DFT results

Q: What does transition-state theory on rev-vdW-DF2//r2SCAN+rVV10 (no better than guessing on published processes) give for the initial uptake of bis(ethylcyclopentadienyl)ruthenium with no inhibitor on natively oxidized Cu (modeled by Cu2O(100), 5.6 μ-OH/nm²) vs SiOCH (modeled by methylated a-SiO2, 2.8 Si-CH3/nm², 1.4 OH/nm²) (precursor at 10 Pa) (remark: this method missed its lab check on sticking probabilities; first steps on ideal surfaces, not a film's selectivity; one patch of a glass that a learned potential made; the slab may have a lower form; this approach missed its lab check on selectivity; uptake on SiOCH may be too high; uptake on oxidised Cu may be too high)?
A: The log₁₀ of the uptake selectivity ratio, oxidized Cu over SiOCH, at 250 °C is 7.1 and the log₁₀ of the uptake selectivity ratio, oxidized Cu over SiOCH, at 350 °C is 5.4.